{"formula": "inward diffusion of N at the Mo/Si-terminated tetragonal MoSi2(110) surface", "case": "the most weakly bound atom of an adsorbed layer of 9.3 N atoms/nm² (5 per cell), with the others left on the surface, from its most stable site up to 2.15 Å deep to that 2.15 to 4.3 Å deep", "xc": "BEEF-vdW + harmonic transition-state theory on rescaled rev-vdW-DF2 geometries and vibrations", "remark": "not checked against measurements; the layer reconstructs the surface, and other reconstructions may be lower; a whole plane shifted sideways, so it may depend on the slab's size", "decadic logarithm of the 200 °C rate coefficient in s⁻¹": -25.0, "decadic logarithm of the 300 °C rate coefficient in s⁻¹": -18.4, "decadic logarithm of the 400 °C rate coefficient in s⁻¹": -13.7}
{"formula": "P ingress at the Si-terminated (021) face of ZrSi2", "case": "axes c < a < b, 1.6 P atoms/nm², from its most stable site on the surface to that up to 2.58 Å deep", "xc": "RPBE + harmonic transition-state theory on rescaled rev-vdW-DF2 geometries and vibrations", "remark": "not checked against measurements; rough, as the saddle is mainly a motion of other atoms; the saddle leads to a state with a displaced host atom", "decadic logarithm of the 200 °C rate coefficient in s⁻¹": -29.9, "decadic logarithm of the 300 °C rate coefficient in s⁻¹": -22.6, "decadic logarithm of the 400 °C rate coefficient in s⁻¹": -17.4}
{"formula": "amorphous phase of GeSe", "case": "reaction Ge-Ge + H2S → Ge-SH + H-Ge of one molecule with one Ge-Ge bond, at one 2.5 Å bond picked for a low product and as typical, with the attacked Ge bonded to 3 Se and 1 Ge, and the leaving Ge to 4 Ge at angles of 82°, 107° and 112° to the bond", "xc": "transition-state theory on r²SCAN+rVV10", "remark": "not checked against measurements; a learned potential made the glass; may be several orders of magnitude too high; no tunnelling or back reaction", "log10 of the rate constant in s⁻¹ from the pre-reaction complex at 25 °C": 0.7, "log10 per-bond rate (s⁻¹, equilibrated with 1 bar of gas, 25 °C)": -24.9}
{"formula": "hydrogen diffusion from below toward the Ru(10-11) surface", "case": "the most weakly bound atom of an adsorbed layer of 10.6 H atoms/nm² (7 per cell), with the others left on the surface, from its most stable site 2.15 to 4.3 Å deep to that up to 2.15 Å deep, no tunneling", "xc": "r²SCAN+rVV10 + harmonic transition-state theory on rescaled rev-vdW-DF2 geometries and vibrations", "remark": "not checked against measurements", "decadic logarithm of the 200 °C rate coefficient in s⁻¹": 3.3, "decadic logarithm of the 300 °C rate coefficient in s⁻¹": 5.0, "decadic logarithm of the 400 °C rate coefficient in s⁻¹": 6.2}
{"formula": "amorphous Al2SiO5", "case": "reaction Al-O + NH3 → Al-NH2 + H-O of one molecule with one Al-O bond, at one 1.72 Å bond picked for a low transition state and for a low product, with the attacked Al bonded to 4 O, and the leaving O to 2 Al at an angle of 169° to the bond", "xc": "transition-state theory on r²SCAN+rVV10", "remark": "not checked against measurements; a learned potential made the glass; other bonds change too; may be several orders of magnitude too high; the search is unsure in glasses with a metal; includes the molecule's move from another atom, where it may react more easily; the attacked bond doesn't fully break; no tunnelling or back reaction", "log10 of the rate constant in s⁻¹ from the pre-reaction complex at 25 °C": -9.9}
{"formula": "out-diffusion of F toward the Ru/Si-terminated RuSi(110) surface (CsCl type)", "case": "1.4 F atoms/nm², from its most stable site up to 2.15 Å deep to that on the surface", "xc": "r²SCAN+rVV10 + harmonic transition-state theory on rescaled rev-vdW-DF2 geometries and vibrations", "remark": "not checked against measurements; the shallow and deep sites lie at nearly one depth; a host atom moved far off its site; metastable, as a structure with a displaced host atom lies lower; rough, as the saddle is mainly a motion of other atoms; the saddle leads to a state with a displaced host atom", "decadic logarithm of the 200 °C rate coefficient in s⁻¹": 12.4, "decadic logarithm of the 300 °C rate coefficient in s⁻¹": 12.5, "decadic logarithm of the 400 °C rate coefficient in s⁻¹": 12.6}
{"formula": "amorphous phase of Nb2O5", "case": "reaction Nb-O + H2 → Nb-H + H-O of one molecule with one Nb-O bond, at one 1.86 Å bond picked as typical, with the attacked Nb bonded to 6 O, and the leaving O to 2 Nb at an angle of 145° to the bond", "xc": "transition-state theory on r²SCAN+rVV10", "remark": "not checked against measurements; a learned potential made the glass; other bonds change too; may be several orders of magnitude too high; the search is unsure in glasses with a metal; reducing the cations instead may be far more favourable; the attacked bond doesn't fully break; no tunnelling or back reaction", "log10 of the rate constant in s⁻¹ from the pre-reaction complex at 25 °C": -12.3, "log10 per-bond rate (s⁻¹, equilibrated with 1 bar of gas, 25 °C)": -20.4}
{"formula": "non-crystalline SiO2 with 1 mol of OH per 6 mol of Si (simulation cell Si36O75H6)", "case": "reaction Si-OH + CH3OH → Si-OCH3 + H2O of one molecule with one Si-OH bond, at one 1.61 Å bond picked as typical, with the attacked Si bonded to 4 O, and the leaving O to 1 H and 1 Si at an angle of 127° to the bond", "xc": "transition-state theory on r²SCAN+rVV10", "remark": "not checked against measurements; the glass is a bond-switching model; may be several orders of magnitude too high; the highest of 2 saddles; a higher saddle may lie on the way; no tunnelling or back reaction", "log10 of the rate constant in s⁻¹ from the pre-reaction complex at 25 °C": -13.5, "log10 per-bond rate (s⁻¹, equilibrated with 1 bar of gas, 25 °C)": -13.7}